* BiTe (P-3m1), (0001) surface: r2SCAN hydrogen adsorption energy calculated with the r²SCAN functional 1.11 eV
* Hf3Ga2Sb (Pbcm), (100) surface plane: r2SCAN hydrogen adsorption energy calculated with the r²SCAN functional -0.96 eV, r2SCAN-calculated adsorption energy E_ads for CO -2.33 eV, r2SCAN adsorption energy of H relative to that of CO 1.37 eV
* BaPdTl3 (I4mm), (112) surface plane: r2SCAN hydrogen adsorption energy calculated with the r²SCAN functional -0.08 eV
* TaNiGe (Pnma), (210) surface plane: r2SCAN hydrogen adsorption energy calculated with the r²SCAN functional -0.85 eV, r2SCAN-calculated adsorption energy E_ads for OH -1.489 eV, r2SCAN adsorption energy of H relative to that of OH 0.64 eV